Calculated properties

4H-SiC, B<sub>Si</sub>, 4H polytype, charge state -1, C_3v symmetry | HSE06 at r2SCAN's lattice | mean distance from B to 4 C neighbours (for the defect's B): 1.767 Å